When an In atom (with a share of the trapped electrons; neighbours O at 2.09, 2.10 and 2.15 Å; nearest metal In at 2.68 Å; 1.49 Å from the defect) at an O vacancy (charge 0; the missing O was bonded to 3 In and 1 Ga; nearest metals In at 1.5 Å, In at 2.1 Å, In at 2.4 Å, Ga at 2.8 Å and In at 3.7 Å) in amorphous InGaZnO4 generated with a cooling rate of 270 K/ps is calculated with LAK on r2SCAN geometries (remark: such values missed their lab check, which had only other elements; a learned potential made the glass), the quadrupole coupling C_Q of ¹¹⁵In is 250 MHz and the field-gradient asymmetry η is 0.23.